orthorhombic TiIr2O6 [Pnnm, #58]; DFT-r2SCAN; volume 10.6 Å³/atom
trigonal Sr4TaP [P-3m1, #164]; DFT-r2SCAN; volume 44.9 Å³/atom
tetragonal VAu5BeSb3 [P4/mmm, #123]; r²SCAN+rVV10; volume 21.2 Å³/atom
monoclinic Cs2K3Ti2F13 [Cm, #8]; DFT-r2SCAN; volume 19.4 Å³/atom
monoclinic La2TiVO6 [C2/m, #12]; DFT-HSE06; volume 12.2 Å³/atom
orthorhombic Al2MoTe4 [Cmcm, #63]; r²SCAN+rVV10; volume 35.5 Å³/atom
tetragonal Zn3Ni2Al3S8 [P-4, #81]; DFT-r2SCAN; volume 18.4 Å³/atom
trigonal BaNiAlSi2 [P3m1, #156]; DFT-r2SCAN; volume 21.0 Å³/atom
orthorhombic Mn3Se2S [Cmc2_1, #36]; r²SCAN+rVV10; volume 23.4 Å³/atom
monoclinic Li2CuFeO4 [P2/c, #13]; r²SCAN+U; volume 9.0 Å³/atom
Rb2NiCr2Te4 [Fmmm]; r²SCAN+rVV10; volume 31.2 Å³/atom
orthorhombic MnCo5Al6 [Cmmm, #65]; DFT-r2SCAN; volume 11.7 Å³/atom
Li5AlS4 [Pnma]; DFT-r2SCAN; volume 17.8 Å³/atom
tetragonal BaMnCuAsTe [P4/nmm, #129]; DFT-r2SCAN; volume 24.6 Å³/atom
tetragonal NaFeAs [P4/nmm, #129]; DFT-r2SCAN; volume 18.9 Å³/atom
trigonal PoTeSe [P3m1, #156]; rev-vdW-DF2; volume 31.5 Å³/atom